DFT results

In2Bi2Se5 [#164], -1.5% equibiaxial strain in (0001) by BEEF-vdW -> lowest optical phonon at the zone centre (negative if imaginary) -64.12 cm⁻¹
Cs2LiAlCl6 [Fm-3m] by vdW-DF-cx -> bulk modulus 29 GPa
MoCo2 [Cmcm], at 15 GPa by MACE-MPA-0 (machine-learned potential) -> lowest optical phonon at the zone centre (negative if imaginary) 109.2 cm⁻¹
Ca4Ru [#221] by vdW-DF3-opt2 -> lowest optical phonon at the zone centre (negative if imaginary) 48.56 cm⁻¹
RbTlCuAuI4 [#5], -1% uniaxial strain parallel to [100] by DFT-HSE06 -> longest distance from Cu to its first shell of neighbours 2.838 Å, mean transverse strain 0.369 %
KAuTe2 [#127] by DFT-PBEsol -> lowest optical phonon at the zone centre (negative if imaginary) 16.78 cm⁻¹
Sr3ZnO [Pm-3m] by SevenNet-0 (machine-learned potential) -> bulk modulus 41 GPa
Cu2SiTe3 [#36] by DFT-PBEsol -> density 5.871 g/cm³, mean distance to the nearest neighbour 2.522 Å, lattice constant a 12.40 Å, lattice constant b 7.170 Å, lattice constant c 6.844 Å, mean distance from the Te site to its 4 nearest neighbours 2.545 Å; vs measured: Cu2SiTe3 (cubic or tetragonal): density 5.47 g/cm³ (300 K)
AgCNS [#8] by DFT-HSE06 -> highest zone-centre vibration of the computed cell 2264 cm⁻¹
CdHgZn2Se4 [#8] by PET-OMat-S (machine-learned potential) -> shear modulus (Hill average) 19.58 GPa, Young's modulus (Hill average) 51.76 GPa, highest zone-centre vibration of the computed cell 195.2 cm⁻¹, Poisson's ratio (Hill average) 0.322, longitudinal speed of sound in a polycrystal 3.560 km/s, transverse speed of sound in a polycrystal 1.826 km/s
Na3TaS2Se2 [#42] by r²SCAN+rVV10 -> hole mass (harmonic mean over directions) 0.734 m_e
Na3LiSr2O4 [#8], -2% equibiaxial strain in (100) by RS-DDH -> theoretical smallest direct gap 5.708 eV
Zn5OSe4 [#119] by DFT-HSE06 (remark: without LO-TO splitting) -> top optical phonon 368 cm-1
SrPb4Se2S3 [#71] by DFT-PBEsol -> longitudinal speed of sound in a polycrystal 3.619 km/s, transverse speed of sound in a polycrystal 2.004 km/s, elastic Debye temperature 221.4 K
AlB2-type ScB2, +3% uniaxial strain parallel to [0001] by OFR2 -> density of states within about 0.2 eV of the Fermi level 0.319 states/eV per atom, mean Fermi velocity 5.975 10⁵ m/s, energy relative to the unstrained cell 9.828 meV/atom, uniaxial stress, positive in tension 10.39 GPa
Pt3Cu2 [#166] by mBEEF -> theoretical band gap 0.00 eV